Simulation summary

formula	space group	system	theory	formation enthalpy [eV/atom]	lab value
Cs5LiS3	Pm	-	r2SCAN meta-GGA	-1.20	-
T′-neodymium cuprate	I4/mmm, no. 139	-	r2SCAN meta-GGA	-2.84	-
K2B2S3O13	R32	-	r2SCAN meta-GGA	-1.85	-
HgIBr (mercury(II) bromide iodide)	Cmc2<sub>1</sub>, no. 36	-	r²SCAN+D4	-0.45	-
(SCl<sub>2</sub>)(POCl<sub>3</sub>)	P2<sub>1</sub>/m, no. 11	-	r²SCAN+D4	-0.85	-
rhombohedral iron(III) fluoride	R-3c, no. 167	-	r2SCAN meta-GGA	-2.62	formation enthalpy -2.6994 eV/atom (D0_12, 298 K)
Eu<sub>2</sub>Sc<sub>2</sub>O<sub>5</sub>	Ima2, no. 46	-	r2SCAN meta-GGA	-3.45	-
Na<sub>6</sub>MgSi<sub>8</sub>	Pa-3, no. 205	-	r2SCAN meta-GGA	0.00	-
PtZnPb	Pnma, no. 62	-	r2SCAN meta-GGA	-0.29	-
MgAlO(OH)<sub>3</sub>	Pm, no. 6	-	r²SCAN+rVV10	-2.11	-
ZrOsB	Pnma	no spin	r2SCAN meta-GGA	-0.54	-
chalcopyrite ZnGeSb<sub>2</sub>	-	-	r2SCAN meta-GGA	-0.06	-
rock-salt barium selenide	-	-	DFT (PBE)	-2.08	formation enthalpy -89 kcal/mol (298.15 K)
ZnV<sub>2</sub>O<sub>6</sub> (zinc metavanadate)	P-1, no. 2	-	r2SCAN meta-GGA	-2.31	-
AgHg(SeO4)2	P-1	-	r2SCAN meta-GGA	-0.53	-
LiAlS2	I-42d	-	r²SCAN+rVV10	-1.47	-
W<sub>2</sub>Pt<sub>6</sub>In<sub>2</sub>P	P4/mmm, no. 123	spin-paired calculation	r2SCAN meta-GGA	-0.03	-
Lu3MgH4	P4/mmm	-	r2SCAN meta-GGA	-0.56	-
Y4Se5S	Pmc21	-	r2SCAN meta-GGA	-2.21	-
Lu<sub>3</sub>NiCu<sub>2</sub>Al<sub>3</sub>	P-62m, no. 189	-	r2SCAN meta-GGA	-0.55	-
LuYAl2O6	Pmc21	-	r2SCAN meta-GGA	-3.62	-
Cu<sub>3</sub>PSeS<sub>3</sub>	P2<sub>1</sub>, no. 4	-	r²SCAN+rVV10	-0.33	-
Hg2AsCl2	C2/m	-	r²SCAN+rVV10	-0.60	-
SrIr2O6	P21/m	-	DFT (PBE)	-1.24	-
RbPtIn<sub>3</sub>Pb	Pmm2, no. 25	-	HSE06 hybrid DFT	-0.22	-
KCuMnO<sub>4</sub>	P2<sub>1</sub>/m, no. 11	-	r²SCAN+U	-1.49	-
NbRhIr	Pnma, no. 62	spin-paired calculation	r2SCAN meta-GGA	-0.57	-
Mn<sub>2</sub>Co<sub>3</sub>NiGe<sub>2</sub>	I-42d, no. 122	-	r2SCAN meta-GGA	-0.30	-
PbHfF<sub>7</sub>	Pm, no. 6	-	r2SCAN meta-GGA	-3.22	-
hexagonal CeCo4B	P6/mmm	-	DFT (PBE)	-0.31	-
BaYCuTeSe<sub>2</sub>	Cmcm, no. 63	-	HSE06 hybrid DFT	-1.69	-
EuCuScTe<sub>3</sub>	Cmcm, no. 63	-	HSE06 hybrid DFT	-1.31	-